Computed values

Calculations on an AgCsSe4(001) slab [P212121, No. 19] (13.9 Å film) with MVS yield an ionization energy of 4.2 eV. With EAM (force field), we obtain for CuNi4 [I4/mmm, No. 139] an elastic constant C44 of 117.5 GPa, a Poisson's ratio (Hill average) of 0.289, a longitudinal speed of sound in a polycrystal of 5.556 km/s, a transverse speed of sound in a polycrystal of 3.027 km/s and an elastic Debye temperature of 451.0 K. Calculations on an Al3Cu2Co(11-20) slab [P3m1, No. 156] (8.2 Å film) with DFT-r2SCAN yield a net moment of 0.2 μB/atom. Calculations on the (100) surface of TiNi5Cu2 [I4/mmm] (5.4 Å film) with DFT (LDA) yield a work function of 4.7 eV.